First-principles data

PET-MAD-S 1.6 (machine-learned potential) predicts that HfInTi2 [No. 47] has a compression modulus of 95 GPa.
optB86b-vdW gives Rh2In2Sn [P-3m1] an E_form of -0.39 eV/atom.
DD-RSH-CAM gives Ga2HgS2Se2 [No. 5] (2 GPa) a computed VBM–CBM gap of 2.59 eV.
r2SCAN meta-GGA predicts that CrFeV2 [No. 225] has a lowest zone-center optical phonon frequency (negative if imaginary) of 260.2 1/cm.
DFT-LDA predicts that W4GaC2As [P-6m2] (remark: doubtful: it includes the strain energy of another functional's geometry) has an E_form of 0.08 eV/atom.
DFT-LDA predicts that AlCNbZr [No. 187] has an E_form of -0.67 eV/atom.
LAK gives AuCs2Sb [No. 63] an E_form of -0.69 eV/atom.
RPA@r2SCAN predicts that cubic perovskite BaCrO3 [Pm-3m] (remark: not the ground state) has an E_form of -2.52 eV/atom.
WC gives CaIrLa [No. 107] (in the CaLaNi lattice) (remark: doubtful) an electronic density of states near the Fermi level (within about 0.2 eV) of 0.679 states/eV per atom and a mean carrier speed at the Fermi energy of 2.257 10⁵ m/s.
r2SCAN+D3(BJ) predicts that Br5H2In [No. 1] has a density of 3.754 g/cm^3, an average distance from each atom to its closest neighbor of 1.919 angstrom, a cell length a of 5.430 angstrom, a length of lattice vector b of 6.902 angstrom, a lattice parameter c of 7.090 angstrom and an average of the 4 shortest interatomic distances from the In site of 2.540 angstrom.
PET-OMAD-S+D3(BJ) (machine-learned potential) gives β-As2Te3 ((0001) biaxial strain, ε = -0.8%) a ΔE vs. the undeformed cell of 0.622 meV/atom and a ⟨σ∥⟩ (tension positive) of -0.490 GPa.
r2SCAN meta-GGA predicts that BaSr3H6Br2 [Cm] has a mean electronic dielectric constant ε∞ of 3.911 and a static refractive index n(0) averaged over directions of 1.978.